{"compound": "amorphous Al–B–Si–O (22.8 at.% Al, 13.4 at.% B, 3.1 at.% Si and 60.6 at.% O)", "method": "r2SCAN", "remark": "a learned potential made the glass", "zero-frequency dielectric constant": 6.39}
{"compound": "amorphous Zr–Si–O (23.7 at.% Zr, 9.7 at.% Si and 66.7 at.% O)", "method": "r²SCAN with HSE06's shift", "remark": "a learned potential made the glass", "theoretical Tauc gap [eV]": 5.33, "n at 633 nm": 1.975}
{"compound": "amorphous Si–P–La–Ca–O (17.5 at.% Si, 8.8 at.% P, 4 at.% La, 3.4 at.% Ca and 66.3 at.% O)", "method": "r2SCAN", "remark": "a learned potential made the glass", "zero-frequency dielectric constant": 6.52}
{"compound": "amorphous Y43Zr43Hf14 oxide", "method": "r²SCAN+rVV10", "remark": "a learned potential made the glass", "ρ [g/cc]": 5.977, "Young's modulus [GPa]": 134, "average cation coordination number": 6.47, "avg. bond length [Å]": 2.207, "ΔEf [eV/atom]": -3.77}